First-principles data

La2NiAgZn(001) slab (P21/m), 13.8 Å slab by SG4 (remark: doubtful: it includes the strain energy of another functional's geometry) -> γ_surf 0.83 J m⁻²
Ga4BP4Sb, (11-20)-oriented slab, film thickness ~8 Å, plane indexed on the ordered lattice by r²SCAN -> ionization energy 4.99 eV
V2Fe3Si (P63/mmc) by r2SCAN+rVV10 -> density of states within about 0.4 eV of the Fermi energy 0.729 states/eV per atom, spin polarization near the Fermi level 37.39 %, largest single-site spin moment (m_max) 2.039 μ_B
WCr2(001) slab (I4/mmm), 8.8 Å slab by r²SCAN (remark: doubtful) -> work function φ 4.06 eV
tetragonal In2S3, Ga_In defect (site 1 of 3), 1-in-16 replacement by vdW-DF2 (remark: doubtful: it includes the strain energy of another functional's geometry) -> substitution energy E_sub 0.18 eV
InGa4Sb5(100) slab (Imm2), 8.8 Å slab by r²SCAN -> theoretical Eg^dir 0.874 eV
Ti2Pt3Zn (C2/m), (100) surface, 8.2 Å film by GGA-PBEsol -> density of states within about 0.2 eV of the Fermi energy 0.747 states/eV per atom, spin polarization near the Fermi level 12.98 %, largest single-site spin moment (m_max) 0.252 μ_B
SrCaMgPAs (Cmc21) by HSE -> theoretical maximum gap around the Fermi energy 1.855 eV, theoretical gap between the highest occupied and lowest unoccupied levels 1.855 eV